Calculated properties

formula & symmetry & method & result \\
\hline
Li2SiN2 & Ibam & r²SCAN & ρ_calc 2.43 g/cm³; cohesion energy 4.53 eV atom⁻¹ \\
Ca₂HfS₄ & Pbam & r2SCAN+rVV10 & ρ_calc 4.11 g/cm³; energy relative to competing phases 18 meV per atom; cohesion energy 5.52 eV atom⁻¹ \\
BaCdBiAs & I4/mmm & r2SCAN+rVV10 & ρ_calc 7.36 g/cm³; energy relative to competing phases 16 meV per atom; cohesion energy 3.08 eV atom⁻¹; DOS(EF) 0.08 per eV per atom \\
Ag2TiO3 & C2/m & r²SCAN & ρ_calc 6.51 g/cm³; energy relative to competing phases 3 meV per atom; cohesion energy 4.89 eV atom⁻¹ \\
Sr₃YRhO₆ & R3̄c & r²SCAN & ρ_calc 5.85 g/cm³; energy relative to competing phases -56 meV per atom; cohesion energy 5.73 eV atom⁻¹ \\
K₃Nb₃O₆(BO₃)₂ & P31m & r²SCAN & ρ_calc 3.82 g/cm³; energy relative to competing phases -10 meV per atom; cohesion energy 6.16 eV atom⁻¹ \\
Ba₂AcNb₇O₁₇ & P2/m & r²SCAN & ρ_calc 6.39 g/cm³; energy relative to competing phases 46 meV per atom; cohesion energy 6.74 eV atom⁻¹; DOS(EF) 0.15 per eV per atom \\
PdAuAl₄ & I4₁/amd & r²SCAN & ρ_calc 6.45 g/cm³; energy relative to competing phases 15 meV per atom; cohesion energy 4.21 eV atom⁻¹; DOS(EF) 0.34 per eV per atom \\